{"compound": "In2TaNbP4Br4", "system": "sheet", "method": "MACE-MPA-0 (machine-learned potential)", "mixing enthalpy ΔH_mix with respect to InNbP₂Br₂ and InTaP₂Br₂ in the same 2D structure [meV/atom]": -2.956}